Simulation summary

Formula & Symmetry & measured & Method & Bulk modulus [GPa] \\
\hline
monoclinic TaNbAsN & Pc & - & PET-OMat-S (machine-learned potential) & 130 \\
D023 TiAl$_3$ & - & TiAl3 (tI8, I4/mmm): bulk modulus = 105.6 GPa (polycrystal, average of single-crystal constants) & PET-OMat-S (machine-learned potential) & 100 \\